First-principles data

RhAl2 [Cmcm, No. 63] by GGA-PBEsol → formation enthalpy -0.75 eV per atom